Relaxed structures from a DFT study of Mg on Si's site at the C core of the Frank partial of vacancy type in SiC (P63mc)

They can include metastable forms and reference structures, such as a clean host or a free molecule. Learned potentials proposed many of the starting structures, and made any amorphous part.

The defect in the dipole's cell (C360MgSi359), relaxed in r2SCAN with forces of up to 0.11 eV/Å left:
720
Lattice="15.9459 -19.0004 0.0069 16.0182 19.0004 0.1043 0 0 12.3107" pbc="T T T"
C 15.936 -9.072 0.032
Si 19.472 -8.428 0.05
C 21.251 -8.985 0.052
C 14.199 -6.49 0.05
C 19.481 -6.54 0.072
Si 15.984 -5.93 0.069
Si 21.236 -5.861 0.075
C 16.034 -4.059 0.104
C 21.253 -3.996 0.095
C 10.724 -3.729 0.066
Si 17.797 -3.436 0.11
Si 12.558 -3.347 0.101
C 17.875 -1.563 0.15
C 8.995 2.89 0.115
Si 10.739 3.763 0.147
Si 21.248 3.989 0.147
C 10.692 5.616 0.113
Si 7.112 5.771 0.066
C 21.275 5.849 0.107
C 16.01 5.93 0.122
Si 12.46 6.381 0.116
Si 17.771 6.571 0.115
C 7.125 7.673 0.062
C 12.469 8.257 0.095
C 17.768 8.462 0.091
Si 10.661 8.69 0.085
Si 15.992 9.079 0.09
C 10.664 10.569 0.064
C 12.699 -1.518 0.182
Si 10.996 -0.879 0.236
Si 16.136 -0.936 0.159
Si 21.359 -0.913 0.151
C 16.126 0.929 0.191
Si 14.392 1.551 0.202
Si 19.54 1.551 0.221
C 14.294 3.41 0.158
C 19.491 3.421 0.155
Si 16.034 4.058 0.151
C 11.04 0.912 0.268
C 21.275 0.916 0.304
Si 9.236 1.064 0.366
Mg 6.302 0.354 1.145
C 25.255 0.461 1.347
C 8.017 -3.363 1.395
Si 4.43 -2.289 1.431
C 4.316 -0.421 1.399
Si 0.773 0.321 1.435
C 16.777 -16.751 1.476
C 18.615 -14.189 1.525
C 13.232 -14.039 1.503
Si 15.031 -13.488 1.516
C 15.042 -11.569 1.545
C 9.73 -11.103 1.519
Si 13.287 -10.826 1.538
C 7.945 -8.397 1.501
Si 11.517 -8.156 1.54
C 6.167 -5.685 1.478
Si 7.978 -5.254 1.459
C 2.608 -2.93 1.451
Si 24.228 -1.103 1.54
C 30.878 -0.307 1.542
Si 27.182 0.53 1.481
C 6.357 2.528 1.508
Si 2.664 2.882 1.481
Si 20.4 -13.491 1.553
C 20.397 -11.566 1.576
Si 18.604 -10.987 1.564
C 18.596 -9.088 1.583
C 13.268 -8.934 1.556
C 23.925 -8.738 1.601
Si 16.829 -8.454 1.578
Si 22.117 -8.298 1.597
C 16.845 -6.565 1.604
C 22.118 -6.431 1.611
C 11.526 -6.275 1.559
Si 18.611 -5.933 1.615
Si 13.343 -5.838 1.592
Si 23.866 -5.707 1.601
C 18.647 -4.061 1.643
C 13.403 -3.987 1.638
C 23.843 -3.887 1.599
Si 15.187 -3.42 1.649
Si 20.398 -3.402 1.642
Si 9.827 -3.049 1.606
Si 25.497 -2.975 1.593
C 29.104 -2.935 1.568
C 27.363 2.52 1.565
Si 29.186 3.025 1.579
Si 8.015 3.367 1.629
Si 23.876 3.799 1.578
C 8.045 5.264 1.617
C 23.932 5.644 1.589
Si 25.753 6 1.603
Si 9.778 6.118 1.644
Si 20.414 6.507 1.643
C 9.8 7.996 1.627
Si 7.982 8.386 1.606
C 15.123 8.423 1.634
C 20.416 8.388 1.622
Si 23.993 8.716 1.609
Si 13.33 8.944 1.63
Si 18.655 9.077 1.626
C 13.319 10.842 1.608
C 18.641 10.973 1.607
Si 11.511 11.302 1.602
Si 22.201 11.408 1.603
Si 16.855 11.63 1.605
C 11.495 13.216 1.59
C 16.833 13.545 1.585
Si 13.216 14.088 1.582
Si 18.629 14.167 1.579
Si 14.966 16.753 1.558
C 15.279 -1.554 1.696
C 20.491 -1.542 1.684
Si 13.554 -0.92 1.721
Si 18.733 -0.936 1.693
C 13.561 0.924 1.747
C 18.696 0.928 1.75
Si 16.96 1.562 1.729
C 11.679 3.322 1.697
C 16.895 3.438 1.693
C 22.091 3.359 1.69
Si 13.412 3.993 1.692
Si 18.641 4.056 1.69
C 13.372 5.842 1.66
C 18.64 5.93 1.658
Si 15.126 6.538 1.657
C 9.954 -1.208 1.786
Si 11.824 1.51 1.793
Si 22.167 1.514 1.882
C 8.747 -0.195 2.08
C 7.444 -0.697 2.626
Si 24.476 1.275 2.833
Si 7.201 -2.573 2.898
Si 3.522 0.29 2.914
C 14.036 -16.692 3.009
Si 15.871 -16.098 3.019
Si 12.381 -13.3 3.046
Si 8.849 -7.864 3.041
C 8.84 -5.97 3.02
Si 5.312 -4.953 3.009
C 5.35 -3.012 2.971
C 1.673 -0.325 2.981
C 28.052 -0.271 3.044
C 3.583 2.245 3.007
Si 5.4 2.974 3.02
C 15.911 -14.17 3.052
Si 17.711 -13.55 3.067
C 17.716 -11.63 3.097
C 12.384 -11.387 3.072
Si 15.942 -10.968 3.09
Si 21.26 -10.871 3.126
Si 10.638 -10.576 3.062
C 15.936 -9.072 3.11
C 21.251 -8.985 3.131
C 10.603 -8.686 3.072
Si 14.18 -8.369 3.102
Si 19.472 -8.428 3.128
Si 24.799 -8.035 3.142
C 14.199 -6.49 3.129
C 24.8 -6.165 3.14
Si 15.984 -5.93 3.146
Si 10.665 -5.587 3.098
Si 26.521 -5.266 3.136
C 10.717 -3.721 3.148
Si 22.991 -3.314 3.137
C 26.491 -3.337 3.13
Si 28.155 -2.333 3.103
C 23.155 -1.418 3.111
Si 29.952 0.355 3.079
C 24.696 3.092 3.096
Si 26.542 3.323 3.114
C 5.366 4.927 3.101
C 26.6 5.245 3.138
Si 7.111 5.769 3.144
Si 23.073 6.326 3.14
C 7.125 7.673 3.144
C 23.075 8.199 3.147
C 10.664 10.568 3.144
C 21.303 10.84 3.144
C 15.973 10.979 3.149
Si 14.174 11.553 3.143
Si 19.538 11.584 3.143
C 14.144 13.492 3.125
C 19.527 13.501 3.122
Si 15.925 14.186 3.119
C 15.893 16.113 3.101
Si 17.716 16.748 3.087
C 19.481 -6.541 3.15
Si 21.236 -5.861 3.153
C 16.033 -4.059 3.182
C 21.253 -3.996 3.173
Si 17.797 -3.436 3.188
Si 12.553 -3.345 3.18
C 17.874 -1.563 3.227
Si 16.135 -0.935 3.237
Si 21.359 -0.913 3.229
C 8.989 2.878 3.184
C 14.293 3.409 3.235
C 19.492 3.421 3.233
Si 10.732 3.755 3.223
Si 21.248 3.989 3.224
Si 16.032 4.057 3.228
C 10.691 5.612 3.19
C 21.274 5.849 3.184
C 16.01 5.93 3.2
Si 12.459 6.379 3.195
Si 17.77 6.571 3.193
C 12.469 8.256 3.174
C 17.768 8.462 3.169
Si 10.661 8.689 3.164
Si 21.32 8.952 3.157
Si 15.991 9.078 3.169
C 12.689 -1.516 3.259
Si 10.979 -0.88 3.31
C 16.123 0.93 3.266
Si 14.387 1.55 3.277
Si 19.54 1.552 3.299
C 11.03 0.91 3.35
C 21.275 0.916 3.381
Si 9.215 1.044 3.467
Si 6.305 0.25 4.261
C 4.473 -0.357 4.432
C 25.255 0.462 4.425
Si 7.976 -5.252 4.543
C 8.009 -3.361 4.487
C 2.626 -2.902 4.525
Si 4.458 -2.308 4.494
Si 0.767 0.323 4.514
C 6.339 2.308 4.549
Si 2.662 2.881 4.547
C 16.776 -16.751 4.555
C 18.613 -14.192 4.605
C 13.231 -14.038 4.581
Si 15.03 -13.488 4.594
Si 20.395 -13.489 4.634
C 15.041 -11.569 4.623
C 9.73 -11.103 4.597
Si 18.603 -10.986 4.644
Si 13.286 -10.825 4.616
C 13.268 -8.933 4.634
C 7.945 -8.396 4.58
Si 11.516 -8.155 4.618
C 11.525 -6.273 4.636
C 6.166 -5.685 4.556
C 29.105 -2.934 4.647
Si 24.228 -1.103 4.618
C 30.875 -0.307 4.626
Si 27.182 0.53 4.56
C 27.363 2.52 4.643
Si 14.966 16.754 4.636
C 20.395 -11.566 4.661
C 18.596 -9.088 4.661
C 23.925 -8.74 4.68
Si 16.829 -8.454 4.656
Si 22.118 -8.299 4.675
C 16.846 -6.565 4.682
C 22.118 -6.431 4.689
Si 18.611 -5.934 4.692
Si 13.343 -5.837 4.67
Si 23.866 -5.707 4.679
C 18.648 -4.061 4.72
C 13.402 -3.986 4.715
C 23.843 -3.887 4.677
Si 15.186 -3.42 4.726
Si 20.398 -3.402 4.72
Si 9.818 -3.028 4.688
Si 25.497 -2.975 4.671
Si 29.185 3.025 4.657
Si 8.03 3.317 4.699
Si 23.876 3.799 4.656
C 8.028 5.226 4.693
C 23.931 5.644 4.667
C 13.371 5.841 4.738
C 18.64 5.93 4.735
Si 25.753 6 4.68
Si 9.776 6.104 4.72
Si 15.126 6.537 4.735
Si 20.414 6.507 4.721
C 9.797 7.986 4.704
Si 7.981 8.383 4.684
C 15.123 8.422 4.712
C 20.416 8.388 4.7
Si 23.993 8.717 4.687
Si 13.33 8.944 4.708
Si 18.655 9.077 4.704
C 13.319 10.842 4.687
C 18.641 10.974 4.686
Si 11.511 11.302 4.681
Si 22.201 11.408 4.681
Si 16.858 11.633 4.682
C 11.495 13.216 4.669
C 16.841 13.555 4.662
Si 13.216 14.089 4.66
Si 18.639 14.174 4.655
C 15.277 -1.554 4.772
C 20.491 -1.542 4.761
Si 13.55 -0.919 4.797
Si 18.733 -0.936 4.77
C 13.563 0.924 4.823
C 18.695 0.928 4.826
Si 16.959 1.563 4.804
C 11.677 3.32 4.774
C 16.895 3.438 4.77
C 22.091 3.359 4.768
Si 13.41 3.991 4.769
Si 18.641 4.056 4.767
C 9.944 -1.186 4.88
Si 11.824 1.506 4.869
Si 22.167 1.514 4.959
C 8.769 -0.08 5.132
C 7.302 -0.566 5.607
Si 24.476 1.275 5.911
C 5.349 -3.003 6.047
Si 7.183 -2.526 5.961
C 1.71 -0.323 6.041
Si 3.554 0.31 6.002
C 14.037 -16.692 6.088
Si 15.871 -16.097 6.097
C 15.91 -14.171 6.13
Si 17.709 -13.553 6.144
Si 12.381 -13.3 6.124
C 12.383 -11.386 6.15
Si 10.637 -10.575 6.139
C 10.603 -8.685 6.149
Si 8.849 -7.862 6.119
C 8.84 -5.967 6.098
Si 5.316 -4.952 6.086
C 28.052 -0.27 6.123
C 3.582 2.242 6.084
Si 5.394 2.921 6.101
C 17.715 -11.632 6.175
Si 15.941 -10.969 6.167
Si 21.262 -10.874 6.203
C 15.937 -9.073 6.188
C 21.253 -8.987 6.21
Si 14.18 -8.369 6.179
Si 19.473 -8.429 6.206
Si 24.799 -8.036 6.219
C 14.2 -6.49 6.205
C 19.482 -6.542 6.228
C 24.8 -6.166 6.217
Si 15.985 -5.93 6.223
Si 21.237 -5.861 6.231
Si 10.665 -5.582 6.173
Si 26.521 -5.266 6.214
C 10.715 -3.714 6.224
Si 22.991 -3.314 6.215
C 26.491 -3.337 6.208
Si 28.156 -2.333 6.181
C 23.154 -1.418 6.189
Si 29.952 0.355 6.158
C 24.696 3.093 6.173
Si 26.542 3.323 6.192
C 5.378 4.884 6.159
C 26.6 5.245 6.215
Si 7.113 5.754 6.219
Si 23.073 6.326 6.217
C 7.125 7.661 6.22
C 23.075 8.199 6.224
C 17.768 8.463 6.247
Si 10.66 8.685 6.241
Si 21.32 8.953 6.235
Si 15.992 9.08 6.246
C 10.663 10.566 6.221
C 21.303 10.842 6.223
C 15.975 10.982 6.226
Si 14.175 11.554 6.221
Si 19.539 11.586 6.22
C 14.147 13.495 6.202
C 19.53 13.506 6.199
Si 15.929 14.189 6.197
C 15.902 16.118 6.177
Si 17.727 16.752 6.166
C 16.034 -4.059 6.258
C 21.253 -3.996 6.25
Si 17.797 -3.436 6.265
Si 12.554 -3.342 6.258
C 17.875 -1.563 6.303
C 12.692 -1.514 6.339
Si 16.136 -0.935 6.312
Si 21.359 -0.913 6.306
C 16.125 0.93 6.342
C 8.989 2.872 6.27
C 14.293 3.409 6.312
C 19.491 3.421 6.31
Si 10.735 3.753 6.302
Si 21.248 3.989 6.302
Si 16.033 4.057 6.305
C 10.689 5.608 6.268
C 21.274 5.849 6.262
C 16.01 5.93 6.277
Si 12.459 6.378 6.272
Si 17.771 6.571 6.27
C 12.468 8.255 6.251
Si 10.983 -0.875 6.39
C 11.049 0.914 6.44
Si 14.391 1.55 6.353
Si 19.539 1.551 6.376
C 21.275 0.916 6.459
Si 9.238 1.041 6.545
Si 6.32 0.25 7.363
C 4.483 -0.354 7.514
C 25.254 0.462 7.503
C 16.781 -16.751 7.632
C 6.168 -5.679 7.633
Si 7.975 -5.237 7.614
C 8.004 -3.328 7.553
C 2.63 -2.9 7.604
Si 4.46 -2.308 7.579
Si 0.787 0.325 7.59
Si 27.181 0.531 7.637
C 6.344 2.297 7.635
Si 2.662 2.881 7.633
C 18.616 -14.196 7.68
C 13.231 -14.038 7.659
Si 15.029 -13.488 7.672
Si 20.403 -13.511 7.706
C 15.04 -11.569 7.7
C 20.4 -11.581 7.731
C 9.73 -11.103 7.674
Si 18.606 -10.992 7.719
Si 13.286 -10.825 7.693
C 18.599 -9.092 7.738
C 13.268 -8.933 7.711
Si 16.831 -8.456 7.733
C 7.944 -8.397 7.656
Si 11.517 -8.155 7.694
C 11.527 -6.273 7.71
Si 13.345 -5.837 7.746
Si 25.497 -2.974 7.749
C 29.109 -2.932 7.724
Si 24.227 -1.102 7.695
C 30.889 -0.305 7.699
C 27.362 2.52 7.721
Si 29.185 3.026 7.734
Si 23.876 3.799 7.733
C 23.931 5.644 7.745
C 11.496 13.216 7.745
C 16.843 13.557 7.74
Si 13.218 14.09 7.738
Si 18.641 14.175 7.734
Si 14.972 16.756 7.714
C 23.925 -8.742 7.757
Si 22.119 -8.298 7.752
C 16.846 -6.566 7.759
C 22.119 -6.431 7.766
Si 18.612 -5.934 7.77
Si 23.866 -5.707 7.757
C 18.648 -4.061 7.797
C 13.405 -3.987 7.79
C 23.843 -3.887 7.754
Si 15.188 -3.42 7.802
Si 20.398 -3.402 7.797
Si 9.819 -3.026 7.766
C 15.283 -1.555 7.849
C 20.491 -1.542 7.838
Si 18.733 -0.936 7.847
Si 8.032 3.317 7.78
C 16.895 3.438 7.848
C 22.091 3.359 7.845
Si 13.414 3.993 7.847
Si 18.641 4.056 7.844
C 8.027 5.223 7.773
C 13.372 5.842 7.816
C 18.64 5.931 7.813
Si 25.753 6 7.758
Si 9.776 6.103 7.798
Si 15.127 6.538 7.812
Si 20.414 6.507 7.799
C 9.796 7.985 7.782
Si 7.98 8.38 7.76
C 15.123 8.423 7.789
C 20.416 8.388 7.778
Si 23.992 8.716 7.764
Si 13.33 8.944 7.785
Si 18.655 9.078 7.781
C 13.32 10.843 7.763
C 18.642 10.976 7.763
Si 11.512 11.301 7.757
Si 22.203 11.41 7.759
Si 16.859 11.635 7.76
Si 13.56 -0.918 7.872
C 13.576 0.925 7.903
C 18.696 0.928 7.904
Si 11.843 1.51 7.947
Si 16.96 1.562 7.882
C 11.681 3.322 7.854
C 9.946 -1.187 7.967
Si 22.166 1.514 8.037
C 8.762 -0.107 8.219
C 7.305 -0.577 8.686
Si 24.476 1.275 8.989
C 5.351 -3.003 9.128
Si 7.186 -2.526 9.054
C 1.718 -0.323 9.121
Si 3.563 0.309 9.097
C 14.038 -16.691 9.164
Si 15.872 -16.097 9.176
C 15.911 -14.171 9.206
Si 17.71 -13.554 9.223
Si 12.381 -13.3 9.202
C 12.383 -11.386 9.227
Si 15.941 -10.969 9.244
Si 10.637 -10.575 9.216
C 10.603 -8.686 9.226
Si 8.85 -7.864 9.193
C 8.842 -5.969 9.167
Si 10.668 -5.588 9.247
Si 5.317 -4.951 9.167
C 28.053 -0.27 9.197
Si 29.954 0.356 9.232
C 3.587 2.241 9.167
Si 5.398 2.918 9.193
C 5.38 4.881 9.238
Si 17.73 16.752 9.248
C 17.715 -11.633 9.251
Si 21.261 -10.874 9.276
C 15.937 -9.073 9.265
C 21.253 -8.987 9.285
Si 14.18 -8.369 9.257
Si 19.473 -8.429 9.283
Si 24.799 -8.035 9.296
C 14.2 -6.49 9.282
C 19.482 -6.542 9.305
C 24.8 -6.165 9.294
Si 15.985 -5.93 9.301
Si 21.236 -5.861 9.308
Si 26.522 -5.265 9.29
C 16.035 -4.059 9.336
C 21.253 -3.996 9.328
C 10.723 -3.722 9.295
Si 17.798 -3.437 9.342
Si 12.559 -3.345 9.332
Si 22.991 -3.314 9.292
C 26.491 -3.337 9.284
Si 28.156 -2.332 9.257
C 23.154 -1.418 9.266
C 8.993 2.878 9.349
C 24.696 3.093 9.251
Si 26.542 3.323 9.269
C 26.6 5.245 9.293
C 10.69 5.611 9.346
Si 7.113 5.756 9.299
C 21.274 5.849 9.34
Si 23.073 6.326 9.295
Si 12.46 6.38 9.35
Si 17.771 6.572 9.348
C 7.125 7.662 9.297
C 23.075 8.199 9.302
C 12.468 8.256 9.328
C 17.768 8.463 9.324
Si 10.66 8.686 9.318
Si 21.321 8.953 9.312
Si 15.992 9.08 9.324
C 10.663 10.566 9.298
C 21.304 10.843 9.3
C 15.975 10.982 9.303
Si 14.176 11.555 9.298
Si 19.539 11.586 9.298
C 14.148 13.495 9.279
C 19.531 13.507 9.278
Si 15.93 14.19 9.276
C 15.903 16.119 9.255
C 17.876 -1.564 9.382
C 12.705 -1.517 9.412
Si 16.138 -0.936 9.391
Si 21.359 -0.913 9.384
C 16.128 0.929 9.422
Si 14.396 1.551 9.433
C 14.295 3.41 9.391
C 19.491 3.421 9.388
Si 10.741 3.759 9.381
Si 21.248 3.989 9.38
Si 16.034 4.058 9.383
C 16.011 5.93 9.355
Si 11.004 -0.877 9.464
C 11.062 0.913 9.511
C 21.274 0.916 9.537
Si 19.539 1.551 9.454
Si 9.263 1.057 9.604
Si 6.329 0.246 10.473
C 8.022 -3.368 10.624
C 4.494 -0.357 10.612
C 25.255 0.462 10.58
C 16.78 -16.75 10.708
C 13.231 -14.038 10.736
Si 15.031 -13.488 10.75
C 7.946 -8.396 10.733
C 6.169 -5.682 10.712
Si 7.981 -5.255 10.688
C 2.63 -2.899 10.685
Si 4.465 -2.308 10.666
Si 0.775 0.324 10.666
Si 27.182 0.531 10.714
C 6.351 2.307 10.732
Si 2.667 2.879 10.72
C 18.615 -14.194 10.757
Si 20.397 -13.492 10.779
C 15.041 -11.569 10.778
C 20.396 -11.567 10.802
C 9.73 -11.103 10.752
Si 18.603 -10.987 10.795
Si 13.286 -10.826 10.771
C 18.597 -9.088 10.815
C 13.268 -8.934 10.788
C 23.925 -8.739 10.833
Si 16.829 -8.454 10.811
Si 22.118 -8.298 10.829
Si 11.517 -8.156 10.771
C 16.845 -6.565 10.837
C 22.118 -6.431 10.844
C 11.527 -6.275 10.788
Si 18.611 -5.934 10.847
Si 13.344 -5.838 10.823
Si 23.866 -5.707 10.834
C 23.843 -3.887 10.831
Si 9.832 -3.051 10.839
Si 25.497 -2.975 10.826
C 29.106 -2.933 10.801
Si 24.228 -1.103 10.773
C 30.88 -0.306 10.771
C 27.363 2.52 10.798
Si 29.186 3.025 10.812
Si 23.876 3.799 10.811
C 23.931 5.644 10.822
Si 25.753 6 10.836
Si 7.981 8.384 10.837
Si 23.993 8.717 10.841
C 13.32 10.843 10.84
C 18.642 10.975 10.84
Si 11.511 11.302 10.834
Si 22.202 11.409 10.837
Si 16.859 11.634 10.838
C 11.496 13.216 10.822
C 16.842 13.556 10.819
Si 13.217 14.09 10.815
Si 18.641 14.176 10.815
Si 14.968 16.755 10.791
C 18.648 -4.061 10.875
C 13.405 -3.987 10.868
Si 15.188 -3.42 10.881
Si 20.398 -3.402 10.875
C 15.283 -1.555 10.928
C 20.491 -1.542 10.917
Si 18.733 -0.936 10.926
Si 8.033 3.324 10.865
C 11.683 3.324 10.932
C 16.895 3.438 10.926
C 22.091 3.359 10.923
Si 13.415 3.994 10.925
Si 18.642 4.056 10.923
C 8.027 5.23 10.851
C 13.373 5.843 10.893
C 18.64 5.931 10.891
Si 9.776 6.106 10.878
Si 15.127 6.538 10.889
Si 20.414 6.507 10.876
C 9.796 7.988 10.86
C 15.123 8.423 10.866
C 20.417 8.388 10.855
Si 13.33 8.945 10.863
Si 18.655 9.077 10.859
C 9.983 -1.213 11.028
Si 13.559 -0.919 10.952
C 13.574 0.924 10.982
C 18.696 0.928 10.983
Si 11.842 1.514 11.026
Si 16.96 1.562 10.962
Si 22.167 1.514 11.115
C 8.79 -0.21 11.253
C 7.427 -0.71 11.6
Si 7.197 -2.548 12.111
Si 24.476 1.275 12.066
C 14.037 -16.692 12.241
C 8.842 -5.973 12.249
Si 5.315 -4.947 12.246
C 5.352 -3.001 12.209
C 1.683 -0.324 12.186
Si 3.54 0.292 12.206
Si 15.872 -16.098 12.253
C 15.912 -14.17 12.284
Si 17.712 -13.551 12.3
Si 12.381 -13.3 12.279
C 17.716 -11.63 12.328
C 12.384 -11.387 12.305
Si 15.942 -10.968 12.322
Si 10.638 -10.576 12.294
C 10.604 -8.686 12.304
Si 14.18 -8.369 12.335
Si 8.85 -7.865 12.272
Si 10.668 -5.592 12.328
Si 28.155 -2.333 12.335
C 23.155 -1.418 12.344
C 28.053 -0.27 12.275
Si 29.953 0.355 12.31
C 3.591 2.245 12.251
Si 5.406 2.971 12.295
C 24.696 3.092 12.329
Si 26.542 3.323 12.347
C 5.367 4.926 12.301
C 15.895 16.114 12.332
Si 17.721 16.749 12.328
Si 21.26 -10.871 12.353
Si 24.799 -8.035 12.374
C 24.8 -6.165 12.372
Si 26.521 -5.266 12.368
Si 22.991 -3.314 12.37
C 26.491 -3.337 12.362
C 26.6 5.245 12.37
Si 23.073 6.326 12.373
C 23.076 8.199 12.379
Si 21.321 8.952 12.39
C 21.304 10.841 12.377
C 15.973 10.979 12.379
Si 14.175 11.554 12.376
Si 19.539 11.586 12.376
C 14.145 13.493 12.357
C 19.53 13.504 12.356
Si 15.926 14.187 12.354
